Computed values

Within PW91, ω-titanium (at 6 GPa) is found to have a density of states within about 0.2 eV of the Fermi energy of 0.967 states/eV per atom.

Within DFT-PBE, hexagonal Ti3In2Ga3 in P-6m2 is found to have a density of states within about 0.2 eV of the Fermi energy of 0.796 states/eV per atom.

Within DFT-PBEsol, orthorhombic nickel monosilicide in Pnma is found to have a density of states within about 0.2 eV of the Fermi energy of 0.258 states/eV per atom.

hexagonal NiVS4 in P-6m2 was studied in DFT (r2SCAN), where its density of states within about 0.2 eV of the Fermi energy equals 0.497 states/eV per atom, its spin polarisation near the Fermi level equals -51.07 % and its largest local spin magnetic moment μ_spin equals 0.775 μ_B.

tetragonal BaIn4Sn3 in P4/mmm was studied in DFT-PBEsol, where its density of states within about 0.2 eV of the Fermi energy equals 0.564 states/eV per atom.

Sr2TiRuO6 in I4/m (-1.6% biaxial strain in the (001) plane) was studied in AM05, where its density of states within about 0.2 eV of the Fermi energy equals 0.339 states/eV per atom, its spin polarisation near the Fermi level equals -29.35 % and its largest local spin magnetic moment μ_spin equals 1.269 μ_B.

Within DFT-PBE, tetragonal TiCo2Al2 in I4/mmm (+1% biaxial strain in the (001) plane) is found to have a density of states within about 0.2 eV of the Fermi energy of 0.930 states/eV per atom, a spin polarisation near the Fermi level of -23.75 %, a largest local spin magnetic moment μ_spin of 1.339 μ_B, a total energy per atom referenced to zero strain of 0.823 meV per atom and an average in-plane stress (tensile positive) of 0.894 GPa.

Within DFT-PBEsol, cubic VNiSi in F-43m (+1.5% biaxial strain in the (111) plane) is found to have a density of states within about 0.2 eV of the Fermi energy of 1.336 states/eV per atom, an average Fermi velocity of 1.384 10⁵ m/s, a spin polarisation near the Fermi level of 80.28 %, a largest local spin magnetic moment μ_spin of 0.697 μ_B, a total energy per atom referenced to zero strain of 5.886 meV per atom and an average in-plane stress (tensile positive) of 4.732 GPa.